InGaZnO4 (space group R3m) with 4% Ta substitution on the Ga sublattice (4.9×10²⁰ cm⁻³), periodically doped crystal, Ga and Zn segregated by layer, neutral dopants, cell held at the pristine r2SCAN size and shape, no spin-orbit interaction / r2SCAN (remark: not checked against measurements) / VBM energy of the doped crystal relative to the pristine VBM, after alignment at the host cores -0.009 eV / unfolded spectral weight of the valence band maximum 91 % / percentage contribution of tantalum to the valence band maximum (VBM) 0.0 % / conduction-band shift ΔEc relative to the undoped crystal, aligned at the host cores -0.018 eV / Bloch character retained by the conduction band edge 99 % / atom-projected weight of Ta at the conduction band edge EC 0.5 %